Computed values

r2SCAN gives hexagonal potassium molybdenum telluride KMo₃Te₃ in P6₃/m a ΔE_f of -0.59 eV per atom.

RPBE predicts that orthorhombic thorium cobalt carbide Th₂CoC(010) in Cmcm has a DFT-RPBE adsorption energy E_ads of N of -1.16 eV.